Crystal, Space group, Method, Centroid of the Ba-projected phonon DOS [cm⁻¹], Centroid of the Y-projected phonon DOS [cm⁻¹], Centroid of the Si-projected phonon DOS [cm⁻¹], Centroid of the N-projected phonon DOS [cm⁻¹]
BaYSi4N7, P63mc, DFT (r2SCAN), 116, 197, 508, 600